Calculated properties

Within r²SCAN+rVV10 and r²SCAN, Hg3AsSe4Br [P63mc] is found to have a C11 of 72.7 GPa, a C12 of 31.6 GPa, a C13 of 20.5 GPa, a C33 of 28.0 GPa and a C44 of 12.2 GPa. Within DFT (r2SCAN), orthorhombic Ba₂Sc₂O₅ [Ima2] is found to have a C11 of 157 GPa, a C12 of 89.7 GPa, a C13 of 79.8 GPa, a C22 of 177 GPa, a C23 of 56.8 GPa and a C33 of 184 GPa. Within DFT (r2SCAN), tetragonal MgGeP₂ [I4̄2d] is found to have a C11 of 113 GPa, a C12 of 51.0 GPa, a C13 of 58.6 GPa, a C33 of 86.5 GPa, a C44 of 50.7 GPa and a C66 of 41.3 GPa. Mg2MnSnO6 [R3] was studied in r²SCAN+U and HSE06, where its C11 equals 337 GPa, its C12 equals 125 GPa, its C13 equals 118 GPa, its C33 equals 308 GPa, its C44 equals 116 GPa and its C14 equals -0.2 GPa. Within DFT (r2SCAN), monoclinic Ag₂TeS₃ [Cc] is found to have a C11 of 55.8 GPa, a C12 of 29.3 GPa, a C13 of 16.8 GPa, a C22 of 62.3 GPa, a C23 of 23.3 GPa and a C33 of 38.9 GPa. orthorhombic CsDySiS₄ [P2₁2₁2₁] was studied in r²SCAN+rVV10 and r²SCAN, where its C44 equals 12.0 GPa, its C55 equals 7.2 GPa and its C66 equals 17.2 GPa. Within DFT (r2SCAN), monoclinic Mg₂CdO₃ [Cc] is found to have a C44 of 33.8 GPa, a C55 of 31.4 GPa, a C66 of 48.1 GPa, a C15 of 24.1 GPa, a C25 of -19.7 GPa and a C35 of 0.5 GPa. Within DFT (r2SCAN), orthorhombic Al₅As₃Se₃ [Pmm2] is found to have a C11 of 118 GPa, a C12 of 13.7 GPa, a C13 of 35.8 GPa, a C22 of 110 GPa, a C23 of 34.3 GPa and a C33 of 78.9 GPa.